Calculations on MgZr4Ag [P4/mmm, #123] (at the lattice parameters of MgZr4Cu) with r²SCAN+SOC yield a density of states within about 0.2 eV of the Fermi energy of 0.825 states/eV per atom.

With HSE, we obtain for TaV2S6 [R-3, #148] a density of states within about 0.2 eV of the Fermi energy of 0.152 states/eV per atom, a near-E_F spin polarization of 99.91 % and a highest spin moment of any atom of 1.504 μ_B.